DFT results

According to PET-OMat-S (machine-learned potential), tetragonal ZnSc₃Ru₂ (P4/mmm, No. 123) has a lowest optical phonon at the zone centre (negative if imaginary) of 90.50 cm⁻¹.